Calculated properties

| compound | symmetry | functional | result |
|---|---|---|---|
| WMoS4 | Pmma | HSE06+D3 | ΔE relative to the P-6m2 ordered structure (0% unlike pairs) -3.355 meV/atom |
| Sc5Ag4Cd | P4/mmm | DFT-PBEsol | DOS near EF (about ±0.2 eV) 0.900 states/eV per atom |